Calculated properties

## TaInS2 in P63/mmc
PET-MAD-S 1.6 (machine-learned potential) results
enthalpy of formation: -1.03 eV per atom

## InGa2Al3N6 in P3m1, -1.6% biaxial strain in the (10-10) plane
r²SCAN results
remark: without LO-TO splitting
highest Γ-point phonon frequency: 861 1/cm

## SSe3Zr2 in P-3m1, P-3m1-ordered, unlike-pair fraction 25%
HSE results
remark: doubtful: it includes the strain energy of another functional's geometry
relative energy E_rel (reference: P3m1 ordering): 0.029 meV atom⁻¹

## NbO5Ta in Pm, +3% (001) biaxial strain
GGA-PBEsol results
calculated minimum direct band gap: 1.920 eV

## CuInN2Rb in P-4m2
GGA-PBE results
calculated band-gap energy: 0.00 eV

## BeCdClN in P3m1, 5 GPa
HSE results
calculated minimum direct band gap: 1.563 eV

## CsCuO in Cmcm
GGA-PBEsol results
calculated minimum direct band gap: 1.117 eV

## Cd2SeTe in P-4m2
GW (G0W0@PBE) results
calculated band-gap energy: 1.11 eV